First-principles data

We ran HISS on Al3GaTe4 [Pm-3m] (remark: doubtful) and found that its mixing energy relative to GaTe and AlTe in the Fm-3m structure is -14.92 meV atom⁻¹.